Calculated properties

| compound | space group | theory | result |
|---|---|---|---|
| PdCaO3 | #12 | r2SCAN | lowest optical phonon at the zone centre (negative if imaginary) -96.90 cm⁻¹; mean electronic relative permittivity 5.752; long-wavelength refractive index (mean over directions) 2.398 |
| B4Al3NP6 | #160 | HISS | volume 13.7 Å³ per atom |
| ZnAgMg2Ba | #107 | HSE06 | volume 27.0 Å³ per atom |
| RhBa4AsCl2 | #10 | r2SCAN | mean distance from Cl to its 6 nearest neighbours 3.406 Å |